Computed values

We ran vdW-DF-cx on a Fe2Co2Ni(100) slab [I4mm, no. 107] (7.4 Å film) and found that its work function φ is 4.05 eV.
We ran r²SCAN+rVV10 on the (110) surface of TaMn2Ge [Fm-3m] (10.4 Å film) and found that its work function φ is 4.59 eV.